Computed values

Formula	Space group	Case	Theory	Remark	Result
Ag5FCl4	#139	(001) in-plane biaxial strain of +1.2%	PET-OMAD-S (machine-learned potential)	-	strain-induced change in total energy 0.981 meV atom⁻¹; mean in-plane normal stress in the tension-positive convention 0.619 GPa
C14H14Cl2N2OZn	#2	-	optB88-vdW	doubtful: it includes the strain energy of another functional's geometry	E_form -0.23 eV atom⁻¹
BaNi3Si	#129	-	DFT-PBEsol	-	lowest zone-centre optic mode frequency (negative when imaginary) -61.55 1/cm
CuAgIrBr6	#146	(0001) in-plane biaxial strain of +2.4%	rVV10	doubtful: the smearing may have much effect on the result	electron spin polarization in an energy window around E_F -36.61 %; highest spin moment of any atom 0.281 μB